Calculated properties

At the SCAN+rVV10 level, Ag4SiGeTe6 (Cm, No. 8) (remark: doubtful: it includes the strain energy of another functional's geometry) shows an E_f of -0.02 eV atom⁻¹.